MoF₅(g) + 5/3 NH₃(g) → Mo(s) + 5/6 N₂(g) + 5 HF(g) was studied in RPBE//rev-vdW-DF2 (remark: this method missed its lab check, putting depositions too far uphill), where its electronic reaction energy equals 2.01 eV, its reaction free energy with each gas at 1 bar (200 °C) equals -0.04 eV, its reaction free energy with each gas at 1 bar (300 °C) equals -0.43 eV and its reaction free energy with each gas at 1 bar (400 °C) equals -0.82 eV.
the Ru(CH₂CHCHCH₂)(CO)₃/O₃ process for Ru, Ru(CH₂CHCHCH₂)(CO)₃(g) + 11 O₃(g) → Ru(s) + 7 CO₂(g) + 3 H₂(g) + 11 O₂(g) was studied in rev-vdW-DF2 (remark: this method missed its lab check, putting depositions too far uphill), where its electronic reaction energy equals -37.49 eV, its reaction free energy with each gas at 1 bar (200 °C) equals -43.37 eV, its reaction free energy with each gas at 1 bar (300 °C) equals -44.53 eV and its reaction free energy with each gas at 1 bar (400 °C) equals -45.68 eV.
the reaction Ir(MeCp)(cod)(g) + 75/4 O2(g) → Ir(s) + 14 CO2(g) + 19/2 H2O(g) (cod: 1,5-cyclooctadiene) was studied in r2SCAN+rVV10//rev-vdW-DF2 (remark: this method missed its lab check, putting depositions too far uphill), where its electronic reaction energy equals -77.20 eV, its reaction free energy with each gas at 1 bar (200 °C) equals -79.20 eV, its reaction free energy with each gas at 1 bar (300 °C) equals -79.71 eV and its reaction free energy with each gas at 1 bar (400 °C) equals -80.22 eV.
the reaction Rh(MeCp)(chd)(g) + 9/4 (CH3)3CNH2(g) → Rh(s) + 75/8 C2H4(g) + 9/4 HCN(g) (chd: 1,3-cyclohexadiene) was studied in rev-vdW-DF2 (remark: this method missed its lab check, putting depositions too far uphill), where its electronic reaction energy equals 10.37 eV, its reaction free energy with each gas at 1 bar (200 °C) equals 2.79 eV, its reaction free energy with each gas at 1 bar (300 °C) equals 1.39 eV and its reaction free energy with each gas at 1 bar (400 °C) equals 0.01 eV.
Within RPBE//rev-vdW-DF2, the reaction NiCp(NO)(g) + 4 SiH3Cl(g) → NiSi2(s) + 2 SiCl2(g) + 2 C2H2(g) + CO(g) + 5 H2(g) + NH3(g) (remark: this method missed its lab check, putting depositions too far uphill) is found to have an electronic reaction energy of 3.80 eV, a reaction free energy with each gas at 1 bar (200 °C) of -0.41 eV, a reaction free energy with each gas at 1 bar (300 °C) of -1.22 eV and a reaction free energy with each gas at 1 bar (400 °C) of -2.04 eV.